Relaxed structures from a DFT study of Fe on Si's site in GeSi3 (P-4m2)

They can include metastable forms and reference structures, such as a clean host or a free molecule. Learned potentials proposed many of the starting structures, and made any amorphous part.

A periodic cell (FeGe12Si35, net moment 2 μB), relaxed in DD-RSH-CAM:
48
Lattice="-3.8855 -7.7711 -5.4926 3.8855 -7.7711 5.4926 -7.7711 3.8855 5.4926" pbc="T T T"
Si -5.981 -5.832 -2.755
Si -1.955 -11.647 -1.412
Si -5.843 -7.765 -1.428
Si -1.906 -7.765 -1.404
Si -5.845 -3.898 -1.424
Si -1.914 -3.893 -1.403
Ge -3.881 -7.756 -0.034
Ge -7.758 -3.878 0.016
Ge -3.88 -3.897 -0.033
Si -3.902 -9.7 1.378
Si -0.025 -9.724 1.432
Si -7.753 -5.835 1.403
Si -3.875 -5.827 1.384
Si 0.013 -5.83 1.419
Si -3.845 -1.956 1.379
Si -7.677 -1.94 1.427
Si 0.028 -1.93 1.418
Fe 0.008 -13.594 1.482
Si -5.83 -9.71 2.744
Si -1.979 -9.714 2.745
Si -9.692 -5.809 2.745
Si -5.805 -5.826 2.737
Si -1.94 -5.829 2.74
Si -5.755 -1.948 2.747
Si -1.924 -1.94 2.734
Si 1.915 -9.733 2.75
Si 1.949 -5.831 2.758
Si -9.565 -1.942 2.758
Si -5.812 -11.656 4.083
Si -5.812 -7.77 4.084
Si -1.954 -7.771 4.081
Si 1.922 -7.782 4.083
Si -5.816 -3.894 4.087
Si -1.946 -3.882 4.073
Si -5.815 0 4.082
Ge -7.776 -7.702 5.436
Ge -3.88 -7.779 5.51
Ge -0.015 -7.776 5.491
Ge -7.757 -3.891 5.506
Ge -3.882 -3.887 5.499
Ge -0.016 -3.882 5.489
Ge -7.751 0.002 5.5
Ge -3.88 -0.012 5.503
Si -3.931 -5.829 6.898
Si -0.093 -5.829 6.886
Si -3.89 -1.951 6.904
Si -2.002 -5.832 8.233
Ge -3.889 -3.938 10.926

A periodic cell (FeGe12Si35, net moment 4 μB), relaxed in DD-RSH-CAM:
48
Lattice="-3.8855 -7.7711 -5.4926 3.8855 -7.7711 5.4926 -7.7711 3.8855 5.4926" pbc="T T T"
Si -5.913 -5.835 -2.714
Si -1.974 -11.646 -1.452
Si -5.86 -7.761 -1.379
Si -1.902 -7.762 -1.378
Si -5.861 -3.898 -1.381
Si -1.912 -3.876 -1.372
Ge -7.777 -7.779 0.03
Ge -3.878 -7.758 -0.021
Ge 0.014 -7.811 0.025
Ge -7.774 -3.863 0.033
Ge -3.883 -3.875 -0.013
Ge 0.011 -3.837 0.026
Si -0.011 -9.808 1.43
Si -3.879 -9.709 1.371
Si -7.77 -5.824 1.413
Si -3.878 -5.82 1.386
Si -0.003 -5.829 1.414
Si -3.868 -1.947 1.413
Si 0.011 -1.844 1.437
Fe 0.008 -13.602 1.454
Si -7.73 -1.934 1.452
Si -5.812 -9.714 2.714
Si -1.964 -9.741 2.749
Si -5.811 -5.81 2.723
Si -1.947 -5.835 2.744
Si 1.932 -5.834 2.733
Si -9.701 -5.786 2.753
Si -9.621 -1.932 2.8
Si -5.793 -1.936 2.765
Si -1.938 -1.92 2.759
Si -5.791 -11.661 4.049
Si -5.795 -7.766 4.043
Si 1.897 -7.792 4.045
Si -1.937 -7.786 4.081
Si -5.823 -3.893 4.093
Si -1.929 -3.885 4.077
Si -5.824 0.015 4.102
Ge -7.771 -7.776 5.35
Ge -3.88 -7.794 5.493
Ge -0.004 -7.782 5.499
Ge -3.875 -3.883 5.486
Ge 0.003 -3.897 5.492
Si -3.902 -5.837 6.877
Si -0.034 -5.838 6.904
Si -3.893 -1.955 6.906
Si -5.831 -5.87 8.221
Si -1.967 -5.844 8.21
Ge -3.888 -3.892 10.832

A periodic cell (FeGe12Si35, charge -1, net moment 1 μB), relaxed in DD-RSH-CAM:
48
Lattice="-3.8855 -7.7711 -5.4926 3.8855 -7.7711 5.4926 -7.7711 3.8855 5.4926" pbc="T T T"
Si -5.915 -5.827 -2.819
Si -5.844 -7.747 -1.453
Si -5.844 -3.905 -1.454
Si -1.936 -11.65 -1.405
Si -1.902 -7.741 -1.433
Si -1.908 -3.893 -1.427
Ge -3.877 -7.745 -0.053
Ge -3.878 -3.892 -0.053
Ge -0.004 -11.666 -0.006
Ge -7.759 -7.772 -0.002
Ge 0.006 -7.784 0.008
Ge -7.746 -3.877 0.003
Si -3.905 -9.688 1.366
Si -0.013 -9.738 1.414
Si -7.748 -5.829 1.403
Si -3.873 -5.818 1.375
Si 0.016 -5.822 1.397
Si -3.847 -1.956 1.37
Si -7.695 -1.936 1.417
Si 0.04 -1.907 1.411
Fe 0.012 -13.595 1.5
Si -5.835 -9.71 2.734
Si -1.971 -9.71 2.726
Si -5.798 -5.826 2.742
Si -1.935 -5.825 2.732
Si -9.617 -1.927 2.7
Si -5.766 -1.94 2.73
Si -1.918 -1.933 2.721
Si 1.918 -9.717 2.75
Si -9.685 -5.813 2.753
Si 1.942 -5.829 2.755
Si -5.822 -11.646 4.091
Si -5.829 -7.772 4.085
Si -1.955 -7.771 4.071
Si 1.945 -7.776 4.091
Si -5.819 -3.881 4.08
Si -1.942 -3.874 4.065
Si -5.818 0.005 4.076
Ge -7.772 -11.629 5.483
Ge -3.882 -7.77 5.501
Ge -0.011 -7.771 5.481
Ge -3.88 -3.887 5.493
Ge -0.01 -3.883 5.486
Ge -7.759 0.025 5.497
Si -3.92 -5.826 6.903
Si -0.076 -5.831 6.888
Si -3.9 -1.942 6.892
Si -1.984 -5.818 8.235

A periodic cell (FeGe12Si35, charge -1, net moment 3 μB), relaxed in DD-RSH-CAM:
48
Lattice="-3.8855 -7.7711 -5.4926 3.8855 -7.7711 5.4926 -7.7711 3.8855 5.4926" pbc="T T T"
Si -5.915 -5.825 -2.699
Si -1.964 -11.643 -1.455
Si -5.856 -7.756 -1.384
Si -1.892 -7.756 -1.382
Si -5.871 -3.893 -1.382
Si -1.904 -3.876 -1.377
Ge -3.875 -11.665 0.005
Ge -3.871 -7.753 -0.017
Ge 0.011 -7.816 0.042
Ge -7.783 -3.86 0.037
Ge -3.881 -3.869 -0.019
Ge 0.009 -3.832 0.037
Si -0.008 -9.805 1.403
Si -3.886 -9.702 1.38
Si -7.761 -5.828 1.412
Si -3.869 -5.808 1.384
Si 0.002 -5.826 1.396
Si -3.866 -1.952 1.417
Si 0.026 -1.853 1.413
Fe 0.003 -13.606 1.461
Si -7.757 -1.929 1.451
Si -5.828 -9.719 2.717
Si -1.953 -9.734 2.744
Si -5.798 -5.817 2.729
Si -1.938 -5.833 2.747
Si 1.922 -5.843 2.742
Si -1.922 -1.915 2.749
Si -9.701 -5.791 2.752
Si -9.633 -1.926 2.814
Si -5.806 -1.937 2.753
Si -5.804 -11.671 4.048
Si -5.817 -7.767 4.047
Si 1.922 -7.809 4.042
Si -1.936 -7.786 4.087
Si -5.83 -3.89 4.09
Si -1.924 -3.877 4.074
Si -5.83 0.011 4.093
Ge -7.783 -7.787 5.374
Ge -3.89 -7.786 5.492
Ge 0.014 -7.792 5.494
Ge -3.877 -3.891 5.483
Ge -3.892 -0.014 5.518
Si -3.902 -5.838 6.884
Si -0.018 -5.849 6.897
Si -3.909 -1.96 6.901
Si -5.843 -5.868 8.215
Si -1.952 -5.841 8.204
Ge -3.888 -3.883 10.859

A periodic cell (FeGe12Si35, charge -1, atomic moments summing to 3.9 μB), relaxed in r2SCAN with forces of up to 0.11 eV/Å left:
48
Lattice="-3.8855 -7.7711 -5.4926 3.8855 -7.7711 5.4926 -7.7711 3.8855 5.4926" pbc="T T T"
Si -1.951 -9.694 -2.758
Si -5.857 -5.832 -2.738
Si -1.918 -11.638 -1.42
Si -5.843 -7.759 -1.404
Si -1.918 -7.759 -1.409
Si -5.851 -3.902 -1.4
Si -1.919 -3.884 -1.403
Ge -3.863 -11.659 -0.007
Ge -3.877 -7.769 -0.016
Ge 0.001 -7.775 0.018
Ge -7.783 -3.866 0.017
Ge -3.877 -3.877 -0.015
Ge 0.005 -3.881 0.02
Fe 0.002 -13.602 1.429
Si -3.887 -9.713 1.39
Si -0.009 -9.741 1.379
Si -7.771 -5.826 1.399
Si -3.876 -5.822 1.382
Si 0.009 -5.831 1.411
Si -7.77 -1.935 1.432
Si -3.869 -1.942 1.398
Si 0.011 -1.916 1.377
Si -1.945 -9.73 2.744
Si 1.921 -9.735 2.723
Si -5.811 -5.823 2.73
Si -1.941 -5.831 2.749
Si -5.81 -1.938 2.745
Si -1.925 -1.929 2.741
Si -5.822 -9.716 2.753
Si 1.941 -5.835 2.761
Si -9.688 -1.93 2.766
Si -5.843 -11.673 4.083
Si -5.842 -7.757 4.079
Si -1.944 -7.784 4.089
Si 1.956 -7.802 4.071
Si -5.828 -3.888 4.087
Si -1.929 -3.879 4.083
Si -5.827 0.009 4.086
Ge -7.77 -7.786 5.479
Ge -3.898 -7.783 5.494
Ge 0.017 -7.777 5.483
Ge -3.88 -3.886 5.491
Ge -3.887 -0.014 5.509
Si -3.897 -5.836 6.886
Si 0.003 -5.837 6.887
Si -3.89 -1.953 6.908
Si -1.939 -5.83 8.211
Ge -3.894 -3.871 10.966
